Computed values

Calculations on the (110) surface of CoPtNi2 (P4mm) (7.4 Å film) with HSEsol yield a DOS near EF (about ±0.2 eV) of 0.267 states/eV per atom, a DOS spin polarization near EF of -10.97 % and a largest on-site spin moment of 2.224 μB. Calculations on Co2CuAl3 (P4/mmm, no. 123) with DFT-HSE06 (remark: doubtful: the cells may be in different spin or electronic states, so their differences needn't come from the stated change) yield a DOS near EF (about ±0.2 eV) of 0.257 states/eV per atom. With revTPSS, we obtain for scheelite-type SrMoO4 a calculated largest eigenvalue gap in the neighborhood of the Fermi level of 3.872 eV and a calculated HOMO-LUMO energy gap ΔEHL of 3.872 eV. Calculations on Ca2InGaN2 (P4mm, no. 99) with v2-sregTM yield a DOS near EF (about ±0.4 eV) of 0.107 states/eV per atom. With MVS, we obtain for Y5Ru4Ni (P4/mmm, no. 123) a DOS near EF (about ±0.2 eV) of 0.531 states/eV per atom. With PET-OMat-S (machine-learned potential), we obtain for Pu4Bi3Sb (Pm-3m, no. 221) a S-wave velocity of the polycrystalline material of 1.573 km s⁻¹ and a Debye temperature ΘD from the average sound velocity of 163.2 K. Calculations on a neutral F vacancy (site 3 of 3) in FrY2F7 (Cmmm, no. 65) (30-atom supercell, referenced to the pure elements) with DFT-r2SCAN yield an E_form of 6.75 eV. Calculations on a neutral Br-on-Li antisite in Li2PdBr6 (P-31m, no. 162) (27-atom supercell, referenced to the pure elements) with HSE06+D3(BJ) (remark: doubtful: it includes the strain energy of another functional's geometry) yield an E_form of 6.43 eV. Calculations on Ta6AgAu3 (Amm2) with DFT-PBEsol (remark: doubtful: it relaxed to a cell whose proportions differ from the given one's by over 8%) yield a longitudinal wave velocity of the polycrystalline aggregate of 4.234 km s⁻¹, a S-wave velocity of the polycrystalline material of 2.088 km s⁻¹ and a Debye temperature ΘD from the average sound velocity of 270.4 K. In the lab, undoped SiSe2 (phase not stated) shows a band gap of 2.4 eV. With rVV10, we obtain for Re at the Si position in orthorhombic SiSe2 (1-in-16 replacement) (remark: doubtful) a calculated largest eigenvalue gap in the neighborhood of the Fermi level of 0.311 eV. Calculations on ZrPtSSe3 (Pm, no. 6) with PET-OMAD-S+D3(BJ) (machine-learned potential) (remark: without LO-TO splitting) yield a highest-frequency Γ mode without LO–TO splitting of 400 cm^-1. Calculations on a neutral Cd vacancy (site 3 of 3) in Cd3ZnSe2Te2 (Pm, no. 6) (32-atom supercell, referenced to the pure elements) with r²SCAN+D3(BJ)-ATM (remark: doubtful: it includes the strain energy of another functional's geometry) yield an E_form of 3.01 eV. Calculations on a neutral Al vacancy (site 2 of 4) in ScAl2N3 (P3m1, no. 156) (48-atom supercell) with PBEsol+SOC yield a net μ_spin per cell of 3 μB, a largest on-site spin moment of 0.470 μB and a maximum absolute site-resolved orbital moment m_orb of 0.000 μB. With r²SCAN+D3(BJ)-ATM, we obtain for Si at the In position (site 1 of 2) in CuZn3InS5 (P1, no. 1) (1-in-4 replacement) a net μ_spin per cell of 1 μB and a largest on-site spin moment of 0.247 μB. Calculations on Fe at the Ru position in KRuO3 (R-3m, no. 166) (1-in-8 replacement) with DFT-HSE06 yield a DOS near EF (about ±0.4 eV) of 0.070 states/eV per atom, a DOS spin polarization near EF of -70.91 %, a net μ_spin per cell of 2 μB and a largest on-site spin moment of 1.777 μB. With DFT-PBEsol, we obtain for Bi at the Mg position (11-fold site) in Mg9Si5 (P6_3/m, no. 176) (1-in-18 replacement) a DOS near EF (about ±0.4 eV) of 0.204 states/eV per atom.